Computed values

Calculations on the (120) face of vanadium(IV) telluride [No. 58] with r2SCAN+rVV10 (remark: may be polar) yield an E_surf of 0.91 J/m2.
Calculations on CsCuFe2Se4 [No. 28] with r2SCAN meta-GGA yield a mass density of 4.35 g/cm³, an energy above the convex hull of competing phases of 20 meV per atom and a cohesive energy of the solid of 3.67 eV atom⁻¹.
Calculations on MnOs3 [P63/mmc] with r2SCAN meta-GGA yield a magnetic moment per atom of 0.28 Bohr magnetons per atom.
With r2SCAN+DMFT at 600 K, paramagnetic, we obtain for CoFe3N4 [P-43m] (double counting: following, bands: r2scan, kelvin: 600) a paramagnetic DMFT band gap of 0.0 eV, a DMFT mass renormalization of 1.49, a γ per formula unit (DMFT) of 13.1 mJ/(mol K²), a long-time local moment from DMFT of 0.36 μ_B and an instantaneous local moment (DFT+DMFT) of 1.83 μ_B.
Calculations on Al3Cs3Si20 [No. 223] (without spin polarization) with LAK yield a cell volume per atom of 22.6 Å³/atom.
With r2SCAN+U, we obtain for Ga3O6V [No. 15] a cell volume per atom of 10.7 Å³/atom.
Calculations on Al3C3Fe [No. 160] with r2SCAN meta-GGA yield a cell volume per atom of 11.4 Å³/atom.
With r2SCAN meta-GGA, we obtain for O3PdZr [No. 4] an enthalpy of formation of -2.42 eV atom⁻¹.
Calculations on delafossite copper(I) gallium oxide with r2SCAN+U+rVV10 yield an elastic shear modulus of 63 GPa and an E-modulus of 168 GPa.
Calculations on the (203) face of Fe9Si [No. 123] with r2SCAN meta-GGA yield an E_surf of 2.44 J/m2.
Calculations on rock salt stannous sulfide [No. 225] with r2SCAN+rVV10 yield an enthalpy of formation of -0.43 eV atom⁻¹. Experimentally, SnS (Pnma) has a formation enthalpy of -100 kJ/mol (298 K).
With the RPA on formation and cohesion (on r2SCAN's orbitals), we obtain for AlAsF6 [No. 148] a formation energy from exact exchange plus RPA correlation (EXX+RPA) of -2.81 eV atom⁻¹ and an atomisation energy per atom within the random phase approximation (RPA) of 4.11 eV atom⁻¹.
With r2SCAN meta-GGA, we obtain for SSeTh [No. 62] a bulk elastic modulus of 99 GPa.
Calculations on ZnGa2SiN4 [Cmc21] with r2SCAN meta-GGA yield a mass density of 5.55 g/cm³, an energy above the convex hull of competing phases of 31 meV per atom and a cohesive energy of the solid of 4.65 eV atom⁻¹.
With r2SCAN meta-GGA, we obtain for the (01-18) surface of Mn4CuZnGa2 [R-3m] a workfunction of 4.38 eV.
Calculations on In3ScSe6 [No. 12] with r2SCAN+rVV10 yield a mass density of 5.67 g/cm³, an energy above the convex hull of competing phases of 42 meV per atom and a cohesive energy of the solid of 3.79 eV atom⁻¹.